Formula; Case; Theory; Initial length of the F–Zr bond to the surface [angstrom]; Initial Bader charge of the F recoil atom [e]; Mean Bader charge on the bonded Zr neighbors before the kick [e]
surface-fluorinated monoclinic ZrO2(-111) (F areal density 18.0 nm⁻²); recoil ejection of F from the surface, F on top of the slab with 1 F-Zr bond to the surface, kicked 25° off the outward normal along a random unobstructed azimuth, 1.33 nm² lateral cell, 0 K; r2SCAN; 1.90; -0.64; 2.77